Simulation summary

r²SCAN on r²SCAN+rVV10 geometries gives a Si atom (bonded to 2 H, and to 3 Co of the surface; one of 2 alike) of intact adsorbed Si2H6 on bare Co(0001) slab (adsorption density 1.19 nm⁻²) (remark: partly dissociated, with a bond stretched by over 18%; at best metastable, as a reacted form is lower) a Bader charge of Si (ground state) of 1.62 e, a Bader charge of Si (with the core hole, counting its charge) of 0.44 e and an adsorbate's gain of Bader electrons with the core hole (which overstates the charge transfer) of 1.54.

r²SCAN on r²SCAN+rVV10 geometries predicts that a surface Si atom (bonded to 3 N, and to Cl of the adsorbate; 0.4 Å above the adsorbate-free surface's top heavy atom) beside reacted SiMe3Cl (split into C3H9Si (on N) and Cl (on Si)) on bare β-Si3N4(10-10) (coverage 0.76 per nm²) (remark: other products may be lower) has a Bader charge of Si (ground state) of 3.06 e and a Bader charge of Si (with the core hole, counting its charge) of 2.92 e.

r²SCAN on r²SCAN+rVV10 geometries predicts that a Si atom (in C5H14OSbSiTe; bonded to 3 C and Te) of the adsorbed product of the step O-Sb(OEt)2* + Te(SiMe3)2 → O-Sb(OEt)(Te(SiMe3))* + SiMe3(OEt) (earlier: Sb(OEt)3 binds at O-H and loses OEt as EtOH) on α-cristobalite SiO2(101) surface with 4.9 single silanol groups per nm² (adsorption density 0.61 nm⁻²) (remark: the product may have lower forms) has a Bader charge of Si (ground state) of 2.50 e.

r²SCAN on r²SCAN+rVV10 geometries gives a Si atom (in H2ISi; bonded to 2 H and I, and to F of the surface) of reacted SiH2I2 (split into FH2ISi (with F from the slab, with no bond to the surface) and I (on Zn)) on wurtzite ZnO(10-10) fluorinated to 11.9 F/nm² (adsorption density 0.75 nm⁻²) (remark: the surface is metastable, as it has a lower form; other products may be lower) a Bader charge of Si (ground state) of 2.69 e, a Bader charge of Si (with the core hole, counting its charge) of 1.77 e and an adsorbate's gain of Bader electrons with the core hole (which overstates the charge transfer) of 0.23.